DFT results

With DFT-PBEsol, we obtain for K2MoO4 [Fd-3m] (on the lattice of Ag2MoO4) a computed band gap of 4.66 eV.
Calculations on Cd2MgS3 [#9] with PET-OMat-S (machine-learned potential) yield a shear modulus (VRH average) of 18.33 GPa, a VRH-averaged elastic modulus E of 49.38 GPa, a νH of 0.347, a polycrystalline P-wave velocity of 4.533 km/s, a polycrystalline transverse sound velocity of 2.193 km/s and a Debye temperature from elastic constants of 250.7 K.